First-principles data

At the rev-vdW-DF2 level, the band of the skeletal bend at CH bonded to two C and Ir (mixed with the antisymmetric Ir-C stretch of CH bonded to two C and Ir; the 2nd highest in wavenumber of 4 such; 2 modes per cell) at the reacting site after the step O-H* + Ir(MeCp)(chd) → O-Ir(chd)* + MeCpH (chd = 1,3-cyclohexadiene) on (101) surface of α-cristobalite SiO2 with 4.9 Q³ silanols/nm² (1.6 nm² surface cell) (remark: not checked against measurements; the product may have lower forms; less sure, as it couples to atoms that were held) shows an infrared intensity (per cell, field normal to the surface) of 0.1 km/mol. At the rev-vdW-DF2 level, the band of the antisymmetric Si-C stretch of CH3 bonded to Si (mixed with the rock of CH3 bonded to Si; the lower in wavenumber of 2 such; one mode per cell) at the reacting site after the step SiMe3Cl → SiMe3* + Cl* on clean Si(100)-p(2×2) with buckled dimers (1.2 nm² surface cell) (remark: not checked against measurements; the product may have lower forms) shows an infrared intensity (per cell, field normal to the surface) of 0.5 km/mol. At the rev-vdW-DF2 level, the band of the skeletal bend at N bonded to two C and Ti (mixed with the skeletal bend at Ti bonded to three N, two O and three Ru; 2 modes per cell) at the reacting site after the step Ti(NMe2)4 → Ti(NMe2)3* + NMe2* on Ru(0001), with a quarter layer of O in hcp hollows (2×2) (1.0 nm² cell) (remark: not checked against measurements; the product may have lower forms) shows an infrared intensity (per cell, field normal to the surface) of 0.4 km/mol. According to PBEsol, the band of the skeletal bend at Al bonded to C and three O (the lower in wavenumber of 2 such; 2 modes per cell) at the reacting site before the step O-AlMe(OiPr)* + H2O → O-Al(OH)(OiPr)* + CH4 (earlier: AlMe2(OiPr) monomer binds at O-H and loses Me as CH4) on amorphous InGaZnO4 with 6.9 OH/nm² (1.2 nm² surface cell) (remark: not checked against measurements; one small patch, and a learned potential made the glass; rough, from few k-points) has an infrared intensity (per cell, summed over both in-plane directions) of 48 km/mol.